| formula | space group | functional | bulk elastic modulus [GPa] |
|---|---|---|---|
| NbIr3Si4 | R3 | MACE-MPA-0 (machine-learned potential) | 212 |
| ordered MgMnSn₀.₅Si₀.₂₅Ge₀.₂₅ | Imm2, no. 44 | PET-OMat-S (machine-learned potential) | 65 |
| TiCr₂Mn | F-43m, no. 216 | MACE-MPA-0 (machine-learned potential) | 180 |
| Rb₂CdFCl₃ | Immm, no. 71 | DFT-HSE06 | 25 |
| AlIn3O4 | Amm2 | DFT-PBEsol | 96 |
| CaMgGa₂ | Fm-3m, no. 225 | SevenNet-l3i5 (machine-learned potential) | 51 |
| HfZrSnTe₆ | P3m1, no. 156 | optB88-vdW | 26 |
| MnGeN2 | P63/mmc | PET-OMat-S (machine-learned potential) | 149 |